First-principles data

When a neutral Se-on-Pb antisite defect (site 3 of 4) in Pb7Se6Te (R-3m) (simulation box of 42 atoms) is calculated with r²SCAN+rVV10, the calculated energy gap between occupied and unoccupied states is 0.183 eV.

When Sn2Ge2SSe7 (P1) is calculated with DFT (LDA), the calculated energy gap between occupied and unoccupied states is 0.018 eV.

We ran optPBE-vdW on Cl substituting for Se (next to 6 Sn) in SrSn2Se3 (P-3m1) (1 in 12) and found that its calculated energy gap between occupied and unoccupied states is 0.000 eV.

We ran DFT-PBEsol on a neutral Sb-on-In antisite in In2SbBi (P-4m2) (32-atom cell) and found that its calculated energy gap between occupied and unoccupied states is 0.000 eV.

When a neutral Mo-on-V antisite in VMoF6 (R-3) (32-atom cell) is calculated with DFT (r2SCAN), the calculated energy gap between occupied and unoccupied states is 0.307 eV.

When a neutral Si vacancy (site 4 of 5) in SiSn (Imm2) (30-atom cell) is calculated with hybrid DFT (HSE06), the calculated energy gap between occupied and unoccupied states is 0.000 eV.

We ran DFT-PBEsol on Hf substituting for Ti in cubic TiS2 (Fd-3m) (1 in 16) and found that its calculated energy gap between occupied and unoccupied states is 0.000 eV.

We ran hybrid DFT (HSE06) on Sn5Ge5Si2 (P3m1) and found that its calculated energy gap between occupied and unoccupied states is 0.122 eV.